First-principles data

When SiF4 adsorbed on Ir(111), with a quarter layer of O in fcc hollows (2×2) (coverage 0.98 per nm², intact) is calculated with r²SCAN+rVV10, the d_min(F_ads···Ir_surf), nonbonded is 2.88 Å and the largest change in d(Si–F) from the free to the adsorbed molecule is 0.011 Å.